With r²SCAN+rVV10, we obtain for the (010) surface of Sr6S5Se (space group C2/m, monoclinic) (thickness t = 19.1 Å) a valence band maximum below the vacuum level of 4.2 eV.
Calculations on the (010) surface of Ni3CuSn3 (space group Cm, monoclinic) (thickness t = 6.1 Å) with DFT (LDA) yield a near-Fermi-level density of states (DOS, window half-width ≈ 0.2 eV) of 0.631 states/eV per atom.
Calculations on SrLu2F8 (space group C2/m, monoclinic) with PET-MAD-S 1.6 (machine-learned potential) yield a cell volume per atom of 13 Å³ per atom.
With DFT-PBEsol, we obtain for Zr6C5 (space group C2/m, monoclinic) a cell volume per atom of 14 Å³ per atom.
With HSEsol, we obtain for the (10-10) surface of Ti2GaC MAX phase (space group P63/mmc) (10.5 Å film) (remark: doubtful: it includes the strain energy of another functional's geometry) a surface energy of 3.1 J m-2.
With DFT (r2SCAN), we obtain for a neutral arsenic-on-selenium antisite (site 1 of 2) in Y4SbAsSe2 (space group P2/m, monoclinic) (32-atom supercell) a near-Fermi-level density of states (DOS, window half-width ≈ 0.4 eV) of 0.312 states/eV per atom.
Calculations on Cd8GaP15 (space group P1) with DFT-PBEsol yield a calculated largest energy gap near the Fermi level of 0.366 eV and a calculated HOMO-LUMO energy gap ΔE_HL of 0.366 eV.
Calculations on Hf10MoGe5 (space group C2/m) (close pair) with hybrid DFT (HSE06) (remark: doubtful: it includes the strain energy of another functional's geometry) yield a pair association energy (negative favors association) of -0.675 eV.